DFT results

At the HSE06@PBE level, a 2D sheet of ordered W0.5Mo0.5Te0.5Se1.5 shows an electron affinity (EA) of 3.24 eV.

Measurements on GaSe (phase not stated) find an electron affinity of 3.35 eV. According to r²SCAN+D3(BJ), a sheet of GaSe (P-6m2) (1 layer) has an electron affinity (EA) of 3.61 eV.

In the lab, AlN (phase not stated) shows an electron affinity of 1.9 eV (clean surface, approximate). According to HSE06@PBE, a (110)-oriented surface of zinc-blende AlN (film thickness 10.8 Å) has an electron affinity (EA) of 2.66 eV.

When SnO2 (P42/mnm) is measured, the electron affinity is 5 eV. According to HSE06@PBE, the (100) surface of rutile SnO2 (P42/mnm) (9.5 Å film) has an electron affinity (EA) of 6.32 eV.

According to DFT-PBEsol, the (010) surface of monoclinic KO3Cl (P21/m) (5.6 Å film) has an electron affinity (EA) of 1.37 eV.

According to DFT-PBE, a film, in (110) orientation, of SiO2 (~12 Å thick) has an electron affinity (EA) of 4.21 eV.

According to HSE06@PBE, a Br_Cl center (next to 1 Mg and 2 Zn) in a sheet of Mg2ZnCl6 (substituted fraction x = 1/18) has an electron affinity (EA) of 2.80 eV.

At the PBE+D3(BJ) level, a sheet of Janus SnSSe (P3m1) (1 layer) (remark: doubtful) shows an electron affinity (EA) of 5.05 eV.

At the PBE+D3 level, a (001)-oriented surface of CsGaS2-mC16 (film thickness 8.3 Å) shows an electron affinity (EA) of 2.54 eV.

At the DFT-PBE level, a (11-20)-oriented surface of rhombohedral ZnSiN2 (R-3m, rhombohedral) (film thickness 8.5 Å) shows an electron affinity (EA) of 4.08 eV.

According to DFT-r2SCAN, a (0001)-oriented surface of lonsdaleite (C) (P6_3/mmc, hexagonal) (6.2 Å film with H-terminated surfaces) has an electron affinity (EA) of 0.53 eV.

According to PBE0@PBE, a (100)-oriented surface of monoclinic ordered PbSe0.6Te0.4 (C2/m, monoclinic) (film thickness 6.4 Å) has an electron affinity (EA) of 3.40 eV.

According to DFT (LDA), a (010)-oriented surface of orthorhombic ordered Sn0.5Ge0.5O2 (Cmmm, orthorhombic) (film thickness 13.1 Å) has an electron affinity (EA) of 6.84 eV.

According to DFT-PBEsol, the (010) surface of CsO (Immm) (6.4 Å film) has an electron affinity (EA) of 1.14 eV.

Experiment gives InN (P63mc) an electron affinity of 5.8 eV (approximate). According to DFT-PBE, a (110)-oriented surface of cubic InN (film thickness 7.1 Å) has an electron affinity (EA) of 4.65 eV.

According to r²SCAN+D3(BJ), a 2D sheet of orpiment (As2S3) (2-layer stack) has an electron affinity (EA) of 3.74 eV.